DFT results

When the I<sub>1</sub> stacking fault on (0001) in Si (elemental silicon) (P6<sub>3</sub>/mmc, #194) is calculated with PBEsol on r2SCAN geometries (remark: not checked against measurements), the planar fault energy is -34.9 mJ/m². When the extrinsic stacking fault on (111) in BeSe (F-43m) is calculated with LDA on r2SCAN geometries (remark: not checked against measurements), the planar fault energy is 23.1 mJ/m². When the intrinsic stacking fault on (111) in Ge (Fd-3m) (under 3% tensile strain along the plane's normal, counting the work against that constant stress) is calculated with PBEsol on r2SCAN geometries (remark: not checked against measurements), the planar fault energy is 61.0 mJ/m². We ran LDA on r2SCAN geometries on the (112) CTB in V (vanadium metal) (Im-3m, #229) (offset in-plane from the ideal structure, fixed normal stress giving 3% compressive strain along the normal, incl. work against it) (remark: not checked against measurements) and found that its planar fault energy is 260 mJ/m². When the (112) CTB in W (wolfram) (Im-3m, #229) (3% tensile strain normal to the plane, including the work done against the constant normal stress) is calculated with PBEsol on r2SCAN geometries (remark: not checked against measurements), the planar fault energy is 599 mJ/m². When the (112) APB in SiC (carborundum) (F-43m, #216) (with a lateral rigid-body shift off the ideal structure, averaged over both inequivalent boundaries) is calculated with r²SCAN (remark: not checked against measurements; the two boundaries charge each other, so it depends on their spacing), the planar fault energy is 2773 mJ/m². We ran PBEsol on r2SCAN geometries on the (111) CTB in ZnSe (zinc monoselenide) (F-43m, #216) (rotational twin, free-electron concentration 10×10²⁰ cm⁻³) (remark: not checked against measurements) and found that its planar fault energy is 14.1 mJ/m². When the (110) APB in RuSi (ruthenium monosilicide) (Pm-3m, #221) (displacement vector 1/2[1-11], after lateral displacement from the ideal structure) is calculated with PBEsol on r2SCAN geometries (remark: the same calculation in r2SCAN missed its lab check), the planar fault energy is 337 mJ/m². We ran r²SCAN on the (110) APB in IrAl (Pm-3m, #221) (fault vector 1/2[1-11], laterally relaxed away from the ideal geometry, at 2% biaxial tension in the fault plane) (remark: this method missed its lab check) and found that its planar fault energy is 632 mJ/m². When the (111) CTB in BN (boron nitride) (F-43m, #216) (rotational twin, 3% out-of-plane tensile strain, constant-stress energetics (work against the stress included)) is calculated with PBEsol on r2SCAN geometries (remark: not checked against measurements), the planar fault energy is 30.1 mJ/m². We ran LDA on r2SCAN geometries on the three-layer (111) twin lamella in CdS (cadmium monosulfide) (F-43m, #216) (two-interface total) (remark: not checked against measurements) and found that its planar fault energy is -4.6 mJ/m². We ran PBEsol on r2SCAN geometries on the (111) ISF in C (carbon) (Fd-3m, #227) (ε<sub>∥</sub> = −2% (biaxial, in-plane, tension positive)) (remark: not checked against measurements) and found that its planar fault energy is 134 mJ/m². When the (110) APB in RuGa (Pm-3m, #221) (displacement vector 1/2[1-11], after lateral displacement from the ideal structure) is calculated with r²SCAN (remark: this method missed its lab check), the planar fault energy is 362 mJ/m². We ran PBEsol on r2SCAN geometries on the intrinsic stacking fault on (111) in a random fcc Cu0.917Ni0.083 alloy (without segregation) (remark: the same calculation in r2SCAN missed its lab check) and found that its specific fault energy is 62.1 mJ/m². We ran LDA on r2SCAN geometries on the (111) ISF in InP (indium monophosphide) (F-43m, #216) (n = 2×10²⁰ cm⁻³) (remark: not checked against measurements) and found that its planar fault energy is 24.0 mJ/m². When the (111) ESF in Ru (elemental ruthenium) (Fm-3m, #225) is calculated with PBEsol on r2SCAN geometries (remark: not checked against measurements), the planar fault energy is -408 mJ/m². We ran PBEsol on r2SCAN geometries on the (111) superlattice intrinsic stacking fault in TiAl (titanium monoaluminide) (P4/mmm, #123) (displacement vector 1/6[11-2], under 2% biaxial compression in the fault plane) (remark: the same calculation in r2SCAN missed its lab check) and found that its planar fault energy is 183 mJ/m². We ran r²SCAN on the intrinsic stacking fault (ISF) on (111) in random fcc Au<sub>0.917</sub>Pd<sub>0.083</sub> (segregation not included) (remark: this method missed its lab check) and found that its specific fault energy is 48.6 mJ/m². We ran r²SCAN on the antiphase boundary on (110) in NiAl (Pm-3m) (with a shift of 1/2[1-11], after sliding sideways from the ideal structure) (remark: this method missed its lab check) and found that its planar fault energy is 550 mJ/m². When the (110) APB in CdTe (cadmium(II) telluride) (F-43m, #216) (laterally shifted from the ideal geometry, 3% out-of-plane tension, constant-stress work term included) is calculated with HSE06 on r2SCAN geometries (remark: not checked against measurements), the planar fault energy is 971 mJ/m². When the IDB*-type inversion domain boundary on the (10-10) plane of BeO (beryllium monoxide) (P6<sub>3</sub>mc, #186) (3% tensile strain normal to the plane, including the work done against the constant normal stress) is calculated with HSE06 on r2SCAN geometries (remark: not checked against measurements), the planar fault energy is 163 mJ/m². We ran r²SCAN on the (112) CTB in Ta (elemental tantalum) (Im-3m, #229) (offset in-plane from the ideal structure, fixed normal stress giving 3% compressive strain along the normal, incl. work against it) (remark: not checked against measurements) and found that its planar fault energy is 286 mJ/m². We ran HSE06 on r2SCAN geometries on the (111) ESF in BAs (boron monoarsenide) (F-43m, #216) (remark: not checked against measurements) and found that its planar fault energy is 33.4 mJ/m². We ran r2SCAN with an RPA correction on the intrinsic stacking fault on (111) in AlP (F-43m) and found that its planar fault energy is 26.9 mJ/m². When the cation-plane coherent twin interface on (111) in PbSe (lead monoselenide) (Fm-3m, #225) is calculated with r²SCAN (remark: not checked against measurements), the planar fault energy is 204 mJ/m². We ran HSE06 on r2SCAN geometries on the intrinsic (111) fault in a sphalerite-structure Al<sub>0.25</sub>In<sub>0.75</sub>As random alloy (segregation not included) (remark: the same calculation in r2SCAN missed its lab check) and found that its specific fault energy is 23.7 mJ/m². When the coherent twin boundary through the cations on (111) in TiC (Fm-3m) is calculated with LDA on r2SCAN geometries (remark: not checked against measurements), the planar fault energy is 912 mJ/m². We ran PBEsol on r2SCAN geometries on the intrinsic stacking fault (ISF) on (111) in random fcc Ir<sub>0.833</sub>Ru<sub>0.167</sub> (segregation not included) (remark: the same calculation in r2SCAN missed its lab check) and found that its specific fault energy is 300 mJ/m². We ran LDA on r2SCAN geometries on the I<sub>1</sub> stacking fault on (0001) in GaN (gallium mononitride) (P6<sub>3</sub>mc, #186) (3% tensile strain normal to the plane, including the work done against the constant normal stress) (remark: not checked against measurements) and found that its planar fault energy is 16.4 mJ/m². When the (112) APB in GaSb (gallium(III) antimonide) (F-43m, #216) (arithmetic mean for a pair of non-equivalent boundaries) is calculated with LDA on r2SCAN geometries (remark: not checked against measurements; the two boundaries charge each other, so it depends on their spacing), the planar fault energy is 268 mJ/m². When the I1 stacking fault on (0001) in Ti (P63/mmc) (under 2% compressive biaxial strain in the plane) is calculated with LDA on r2SCAN geometries (remark: not checked against measurements), the planar fault energy is 193 mJ/m². When the inversion domain boundary of the type IDB* on (10-10) in InN (P63mc) (with 2×10²⁰ free holes per cm³) is calculated with HSE06 on r2SCAN geometries (remark: not checked against measurements; the cell has little or no gap), the planar fault energy is 194 mJ/m².